Q: What does BLYP give for the (101) surface of Ru2Al3 in I4/mmm (6.0 Å film)?
A: The γ_surf is 1.88 J/m².

Q: What does PET-MAD-S 1.6 (machine-learned potential) give for a (110)-oriented surface of MgLaCuZn in F4̄3m (film thickness 12.2 Å)?
A: The γ_surf is 0.91 J/m².

Task: estimate the HSE06 hybrid DFT result for a (100)-oriented surface of LaCuO₃ in P2₁/c (film thickness 12.8 Å).
Answer: γ_surf 0.69 J/m²

Q: What does DFT (PBEsol) give for a (100)-oriented surface of TiRh₂Sn in I4/mmm (film thickness 4.1 Å)?
A: The γ_surf is 1.99 J/m².

Task: estimate the PET-OMat-S+D3(BJ) (machine-learned potential) result for a (010)-oriented surface of Y₅ScN₆ in C2/m (film thickness 15.3 Å).
Answer: γ_surf 2.51 J/m²

Task: estimate the r2SCAN meta-GGA result for a (110)-oriented surface of Ti₂Pt₂InBi in I4̄2d (film thickness 8.8 Å).
Answer: γ_surf 1.56 J/m²

Q: What does r2SCAN meta-GGA give for a (010)-oriented surface of Ba₃Pd₂Cu₂ in C2/m (film thickness 4.4 Å)?
A: The γ_surf is 0.57 J/m².

Q: What does r²SCAN+SOC give for a (010)-oriented surface of Au₇Zn₂Ga₂ in Imm2 (film thickness 18.5 Å) (remark: doubtful: it includes the strain energy of another functional's geometry)?
A: The γ_surf is 0.63 J/m².

Q: What does HISS give for the (11-20) surface of Ni2In3 in P-3m1 (4.4 Å film) (remark: doubtful: it includes the strain energy of another functional's geometry)?
A: The γ_surf is 1.15 J/m².

Task: estimate the DFT (PBEsol) result for the (10-10) surface of CoPdSn2 in P-3m1 (13.6 Å film).
Answer: γ_surf 1.24 J/m²

Task: estimate the DFT (PBEsol) result for a (010)-oriented surface of ordered W₀.₅Mo₀.₅Ge₂ in Cmmm (film thickness 12.3 Å).
Answer: γ_surf 1.77 J/m²

Task: estimate the r2SCAN meta-GGA result for the (100) surface of AgSn4Sb5 in I4/mmm (8.5 Å film).
Answer: γ_surf 0.27 J/m²

Task: estimate the r2SCAN meta-GGA result for the (010) surface of Sr2CaAu in Pnma (10.3 Å film).
Answer: γ_surf 0.44 J/m²

Q: What does HSE06 hybrid DFT give for a (101)-oriented surface of Cu₂PS₄ in I4̄2m (film thickness 13.8 Å) (remark: doubtful: it includes the strain energy of another functional's geometry)?
A: The γ_surf is 0.18 J/m².

Q: What does DFT (PBEsol) give for a (112̄0)-oriented surface of Nb₄InB₂P in P6̄m2 (film thickness 6.5 Å)?
A: The γ_surf is 2.90 J/m².

Q: What does HISS give for a (010)-oriented surface of Sr₂GeO₄ in Fddd (film thickness 7.8 Å) (remark: doubtful: it includes the strain energy of another functional's geometry)?
A: The γ_surf is 1.06 J/m².

Task: estimate the HSE06 hybrid DFT result for a (112̄0)-oriented surface of Hf₂GeN in P6₃/mmc (film thickness 4.8 Å) (remark: doubtful: it includes the strain energy of another functional's geometry).
Answer: γ_surf 1.75 J/m²

Q: What does r2SCAN meta-GGA give for a (001)-oriented surface of BiAlO₃ in Pcca (film thickness 14.7 Å)?
A: The γ_surf is 1.70 J/m².

Task: estimate the DFT (PBEsol) result for a (112̄0)-oriented surface of V₃AgS₆ in R3̄ (film thickness 8.2 Å) (remark: doubtful: the reference from which the result counts may be unsound).
Answer: γ_surf 0.37 J/m²

Q: What does r²SCAN-L give for a (010)-oriented surface of VNi₂Ge in P2₁/m (film thickness 5.7 Å) (remark: doubtful: it includes the strain energy of another functional's geometry)?
A: The γ_surf is 1.74 J/m².

Q: What does r2SCAN meta-GGA give for a (100)-oriented surface of Ti₃Pt₃Ge₂Si in Imm2 (film thickness 4.2 Å)?
A: The γ_surf is 2.03 J/m².

Task: estimate the MS-PBEl result for a (010)-oriented surface of ordered CdS₀.₅Se₀.₅ in Pmmn (film thickness 11.0 Å) (remark: doubtful: it includes the strain energy of another functional's geometry).
Answer: γ_surf 0.19 J/m²

Task: estimate the WC result for a (010)-oriented surface of FeSbSe in P2₁/c (film thickness 9.0 Å) (remark: doubtful: it includes the strain energy of another functional's geometry).
Answer: γ_surf 1.19 J/m²

Q: What does HSE06 hybrid DFT give for the (001) surface of V2Rh3 in Immm (20.6 Å film) (remark: doubtful: it includes the strain energy of another functional's geometry)?
A: The γ_surf is 2.20 J/m².

Q: What does DFT-LDA give for a (110)-oriented surface of USeTe in Pnma (film thickness 3.7 Å) (remark: doubtful: it includes the strain energy of another functional's geometry)?
A: The γ_surf is 0.73 J/m².

Task: estimate the AM05 result for a (100)-oriented surface of MgMnPd₆ in I4mm (film thickness 5.8 Å) (remark: doubtful: it includes the strain energy of another functional's geometry).
Answer: γ_surf 1.80 J/m²

Task: estimate the r2SCAN meta-GGA result for a (001)-oriented surface of Sc₂SbSe in Pnma (film thickness 6.7 Å).
Answer: γ_surf 1.33 J/m²

Q: What does DFT (PBEsol) give for the (010) surface of ZnVO3 in Cmcm (10.2 Å film)?
A: The γ_surf is 0.75 J/m².

Q: What does r2SCAN meta-GGA give for a (112̄0)-oriented surface of ordered Rb₀.₅Na₀.₅HgBr₃ in R3̄ (film thickness 7.1 Å) (remark: doubtful: it includes the strain energy of another functional's geometry)?
A: The γ_surf is 0.08 J/m².

Task: estimate the DFT (PBEsol) result for a (001)-oriented surface of CoNi₂ in I4₁/amd (film thickness 10.3 Å).
Answer: γ_surf 2.92 J/m²

Task: estimate the HSE06 hybrid DFT result for a (010)-oriented surface of YWO₄ in Cmmm (film thickness 10.3 Å) (remark: doubtful: it includes the strain energy of another functional's geometry).
Answer: γ_surf 0.61 J/m²

Q: What does MACE-MPA-0+D3(BJ) (machine-learned potential) give for a (001)-oriented surface of Ba₂Ag₂S₂Se in C2/m (film thickness 11.9 Å)?
A: The γ_surf is 0.47 J/m².